First-principles data

Crystal & Symmetry & System & Method & Remark & Initial-state O 1s binding-energy shift from the perfect crystal (one atom 4.8 Å from the defect's centre) [eV] & Initial-state O 1s binding-energy shift from the perfect crystal (one atom 5.5 Å from the defect's centre) [eV] \\
\hline
α-quartz SiO2 & P3221 & C on O's site next to interstitial Cu, charge -1 & r2SCAN & such values missed their lab check & -0.99 & -1.07 \\